Simulation summary

With ωB97M-V//ωB97X-D3(BJ), we obtain for the fragmentation of gaseous RhClBr₂⁺ to RhClBr⁺ and a neutral Br atom (remark: not checked against measurements; a ground state's spin is unsure; the ion may have a lower form) a dissociation energy (T = 0 K) of 1.59 eV.
Calculations on the reaction Al(acnac)* + 2 F* → Al vacancy + AlF2(acnac)(g) (acnac = 4-iminopent-2-en-2-olate) at a top Al atom (originally bonded to 3 O and 3 F) on fluorinated α-Al2O3(0001), with 15.3 F per nm² (1.37 nm² cell) with HSE06-D3(BJ)//r²SCAN+rVV10 (remark: not checked against measurements) yield an energy to desorb the etch product of 2.02 eV.
With scalar-relativistic LDA, we obtain for a pair of neutral S and Br atoms in vacuum (energy: CM frame, scattering: classical, potential: repulsive part, state: lowest found) (remark: not checked against measurements) a transport cross-section σ_tr at E = 100 eV of 3.76 Å², a transport cross-section σ_tr at E = 300 eV of 2.20 Å², a transport cross-section σ_tr at E = 1000 eV of 1.07 Å² and a transport cross-section σ_tr at E = 3000 eV of 0.510 Å².
With ωB97X-D3(BJ), we obtain for the gas-phase abstraction Ru(PhEt)(chd) + H → Ru(cyclo[C(CH2CH2)CHCHCHCHCH])(chd) + H2 (PhEt: ethylbenzene, chd: 1,3-cyclohexadiene) a charge on Ru in the first product from Hirshfeld population analysis of 0.32 e, a distance between the two newly bonded H atoms in the second product of 0.76 Å and a Mayer bond order of the new H-H bond in the second product of 1.00.
With r²SCAN+rVV10//rev-vdW-DF2, we obtain for Co(CH₂CHCH)* → Co* + CH₂CHCH* on the Si-terminated (111) surface of CoSi₂ (remark: the same calculation in rev-vdW-DF2 missed its lab check; the barrier may be too low, as DFT didn't follow the whole path) a forward activation barrier from the adsorbed reactant of 0.56 eV.
Calculations on a C atom (in CH3Cl3MoO; bonded to 3 H and O) of the adsorbed product of the step O-MoCl4* + MeOH → O-MoCl3(OMe)* + HCl (earlier: MoCl5 binds at O-H and loses Cl as HCl) on α-cristobalite SiO₂(101) surface with 4.9 single silanol groups per nm² (surface coverage 0.61 nm⁻²) with PBEsol ΔSCF on r²SCAN+rVV10 geometries (remark: its lab check passed, but had no case like this; the product may have lower forms) yield a C 1s core-level binding energy (CLBE, from the surface's pre-adsorption vacuum level, aligned to one measured peak) of 292.35 eV.
With PBE0-D3(BJ)//ωB97X-D3(BJ), we obtain for the gas-phase protolysis Ru(EtCp)2 + HCOOH → Ru(EtCp)(HCOO) + EtCpH (EtCpH: 1-ethylcyclopentadiene) (remark: the same calculation in ωB97M-V missed its lab check on activation energies; the saddle lies below the separated products) an activation enthalpy at 298 K relative to the separated reactants on the singlet surface of 170.5 kJ mol⁻¹.
With HSE06 ΔSCF on HSE06+D3(BJ) geometries, we obtain for an Al atom (bonded to 1 F at 1.66 Å and 3 O at 1.74 to 1.81 Å; bonded to the added F; 1.9 Å into the amorphous Al2O3 from the interface) at an O dangling bond (backed by one Al) with F in place of the O (charge 0; 0.8 Å into the amorphous Al2O3 from the interface) in a stack of a-Al₂O₃-coated MoS₂ monolayer (remark: atoms' shifts narrowly missed their lab check; one small model of the interface; the frozen core made Al's shifts 12% off in test molecules) an Al 2p binding energy shift with respect to the same atom without the defect of 0.25 eV.